Calculated properties

Compound & Symmetry & Theory & Result \\
\hline
Y₅IrPd₂ & Pbam & r2SCAN & real relative permittivity (n² − k²) at 633 nm -4.6; imaginary dielectric function ε_2(633 nm) 15 \\
Ti₄SnP₂S & P6̄m2 & r2SCAN & total DOS at the Fermi energy calculated with SOC 0.65 per eV per atom \\
Fe₃IBr₇ & P1 & HSE06 & calculated band gap 1.77 eV \\
Ti₄C₃S & P6₃/mmc & r2SCAN & mean atoms-in-molecules (AIM) charge on Ti 1.73 e; mean atoms-in-molecules (AIM) charge on C -1.89 e; mean atoms-in-molecules (AIM) charge on S -1.25 e \\
MnInCrSe₃ & Cmcm & r2SCAN & average atomic basin volume of manganese from Bader analysis 12.8 Å^3; average atomic basin volume of indium from Bader analysis 24.6 Å^3; average atomic basin volume of chromium from Bader analysis 11.3 Å^3; average atomic basin volume of selenium from Bader analysis 27.4 Å^3 \\
Sr₄CaAl₉ & R3̄m & r2SCAN & real relative permittivity (n² − k²) at 633 nm 0.68; imaginary dielectric function ε_2(633 nm) 21 \\
KAgMgBr₄ & P2₁/m & HSE06 & calculated E_g (direct) 4.24 eV; calculated fundamental gap including spin–orbit effects 4.18 eV \\
LiBeAs & P4/nmm & r2SCAN & in-plane electron effective mass m*_ab 0.23 m_e; effective mass of electrons along the crystallographic c axis 2.5 m_e \\
CsC3ON3 & P21/c & HSE06 & calculated E_g (direct) 3.85 eV; calculated fundamental gap including spin–orbit effects 3.76 eV \\
K2TaCl6 & I4/mmm & HSE06 & calculated E_g (direct) 1.37 eV \\
Sr₃NiPtO₆ & R3̄c & r2SCAN+U & pressure coefficient of the band gap dE_g/dP 14.2 meV/GPa; calculated hydrostatic deformation potential of the gap (dE_g/dlnV) -1.72 eV; calculated V(∂E_g^dir/∂V) -2.06 eV; relative change in magnetic moment per unit volumetric strain, (dM/M)/(dV/V) -0.01; bulk modulus of elasticity 121 GPa \\
SrAuAl₂ & Cmcm & r2SCAN & ρλ along the worst axis 37.0 ×10⁻¹⁶ Ω m² \\